Calculated properties

According to LAK on r2SCAN geometries, an O atom (bonded to 2 Ga and 1 Zn; 3.74 Å from the defect) at interstitial H (charge +1; as a hydroxyl; nearest metals Zn at 2.3 Å, Ga at 2.4 Å, Zn at 2.8 Å, In at 3.0 Å and Ga at 3.1 Å) in InGaZnO₄ with an amorphous structure (remark: such values missed their lab check; a learned potential made the glass; the structure isn't a minimum in HSE06; includes a lasting rearrangement of the glass) has a quadrupole coupling C_Q of ¹⁷O of 4.32 MHz.